Computed values

- alpha-quartz SiO2, substitutional Cu impurity at the Si site, charge -2, spin 1/2, about C2 symmetry, nucleus: O with 1 Si at 1.55 Å and 1 Cu at 1.87 Å, 1.87 Å from the atom with the most spin, mean of 2 alike: DD-PBE0 on HSE06 geometries isotropic ¹⁷O hyperfine constant A_iso -20.8 MHz, anisotropic part b of the ¹⁷O hyperfine interaction (A∥ = a_iso + 2b) -6.19 MHz, quadrupolar coupling constant χ of oxygen-17 -3.06 MHz, net unpaired spin inside the atomic Voronoi polyhedron 0.030 electrons